DFT results

Nb3SI3Br4 [P3m1]; r2SCAN+rVV10; strain ε of the layer when freed from the bulk 0.0 %; layer-to-layer distance in the crystal 6.54 angstrom; shortest interatomic distance between layers 3.80 angstrom
CaSnS2F [P4/nmm]; r2SCAN+rVV10; strain ε of the layer when freed from the bulk -0.4 %; layer-to-layer distance in the crystal 14.02 angstrom; shortest interatomic distance between layers 3.46 angstrom
Ba8Pd3Pt [R-3m]; r2SCAN+rVV10; strain ε of the layer when freed from the bulk 0.3 %; layer-to-layer distance in the crystal 7.37 angstrom; shortest interatomic distance between layers 4.76 angstrom
Sr2Ga [I4/mmm]; r2SCAN+rVV10; strain ε of the layer when freed from the bulk -0.4 %; layer-to-layer distance in the crystal 7.15 angstrom; shortest interatomic distance between layers 4.45 angstrom
nickel gallium sulfide (NiGa2S4) [P-3m1]; r2SCAN+rVV10; strain ε of the layer when freed from the bulk 0.0 %; layer-to-layer distance in the crystal 12.02 angstrom; shortest interatomic distance between layers 3.81 angstrom
CeAs2O6F2 [P-3m1]; r2SCAN+rVV10; strain ε of the layer when freed from the bulk -1.1 %; layer-to-layer distance in the crystal 5.10 angstrom; shortest interatomic distance between layers 3.06 angstrom
Mg2Ga2SeS4 [P-3m1]; r2SCAN+rVV10; strain ε of the layer when freed from the bulk 0.0 %; layer-to-layer distance in the crystal 15.34 angstrom; shortest interatomic distance between layers 3.82 angstrom
Pd2RhTe6 [P-31m]; r2SCAN+rVV10; strain ε of the layer when freed from the bulk -4.0 %; layer-to-layer distance in the crystal 5.20 angstrom; shortest interatomic distance between layers 3.38 angstrom